| Compound | Symmetry | Case | Functional | Remark | Effective mass of electrons [mₑ] |
|---|---|---|---|---|---|
| Sr4HfZrTi2O12 | I4/mmm | - | LAK | - | 0.76 |
| orthorhombic germanium(II) sulfide | - | - | DFT (r2SCAN) | - | 0.27 |
| AuScGe | #216 | - | DFT (PBEsol) | - | 0.63 |
| cotunnite-type ZrO2 | Pnma | - | r2SCAN+D3(BJ)-ATM | - | 1.12 |
| magnesium metagermanate | #12 | - | DFT (PBEsol) | - | 0.34 |
| MgSnO2 | #39 | 2D sheet, 1L | DFT-LDA | - | 0.72 |
| AlB2P3 | I-4m2 | - | r2SCAN+rVV10 | doubtful | 0.34 |
| Pb4Sn2S4TeSe | Amm2 | - | DFT-LDA | - | 0.41 |
| GaScAl2N4 | #8 | - | DFT (PBEsol) | - | 0.51 |
| 2H-plumbous iodide | - | 2D sheet, 1L | PBE+D3(BJ) | - | 0.27 |
| Sb3GaSeS3Te2 | Cm | - | r2SCAN+D3(BJ) | - | 0.30 |
| ordered Sc0.8In0.2N | #87 | - | DFT (PBE) | - | 0.56 |
| HfMgAs2 | #122 | - | DFT (PBEsol) | - | 0.81 |
| ordered In0.75Ga0.25Se | #6 | - | r2SCAN+D3(BJ) | - | 0.13 |
| YTaBr8 | P2 | - | PBE+D3(BJ) | - | 1.69 |
| Sn5SiC6 | #157 | - | DFT (PBEsol) | - | 0.17 |
| CdMg3H6F2 | #38 | - | PBE+D3(BJ) | - | 0.48 |
| W2Mo2SeSTe6 | Pm | - | rev-vdW-DF2 | - | 0.54 |
| lithium metaniobate | #12 | - | DFT (PBEsol) | doubtful | 1.40 |
| PbGeTi2O6 | #107 | - | DFT-LDA | doubtful: it relaxed to a cell whose proportions differ from the given one's by over 8% | 0.97 |
| B2 caesium bromide | - | - | DFT (r2SCAN) | - | 0.32 |
| MgCdHgTe3 | C222 | - | DFT (r2SCAN) | - | 0.10 |
| SnGe3SSe3 | #160 | - | r2SCAN+rVV10 | - | 0.21 |
| Mg3H2Cl4 | #139 | - | DFT (PBE) | - | 0.65 |